We ran PBEsol on Cs₂CoCl₄F₂ (I4/mmm) and found that its density of electronic states g(E) within roughly 0.4 eV on either side of the Fermi level is 0.615 states/eV per atom, its spin polarisation of the electronic states near the Fermi level is -65.77 % and its maximum atom-resolved spin moment is 0.791 μ_B. We ran HSE06 on BeZn₄Te₅ (R3m) and found that its calculated band gap E_g is 2.51 eV. We ran HSE06 on In₃AlAs₄ (R3m) (uniaxial [112̄0] strain of +2.4%, laterally clamped) and found that its calculated lowest direct band-gap energy E_dir is 0.622 eV, its total energy per atom referenced to zero strain is 5.214 meV per atom and its uniaxial stress (+ tensile, − compressive) is 2.528 GPa. We ran AM05 on Ba₂SrLa₄O₉ (R3) (remark: doubtful: it includes the strain energy of another functional's geometry) and found that its E_mix (ref. Ba₃La₄O₉ and Sr₃La₄O₉, both R3) is -0.798 meV per atom. We ran PET-OMAD-S+D3(BJ) (machine-learned potential) on SbSeBr (P3m1) and found that its average volume per atom is 27.4 Å^3/atom. We ran PBEsol on Co₃Ge (Pm3̄m) and found that its lowest zone-center optical phonon frequency (negative if imaginary) is 165.9 1/cm. When ScGa₂AlN₄ (Amm2) is calculated with HSE06, the calculated band gap E_g is 3.65 eV. When KTlS2 (P-6m2) is calculated with PBEsol, the C13 is 4.78 GPa, the C33 is 34.02 GPa, the C44 is 8.82 GPa, the Poisson's ratio (Hill) is 0.329, the longitudinal wave velocity of the polycrystalline aggregate is 2.765 km/s and the isotropic aggregate V_S is 1.397 km/s.